First-principles data

r2SCAN+D3(BJ) run on TiP2S6 (R3) finished: calculated minimum direct band gap = 1.533 eV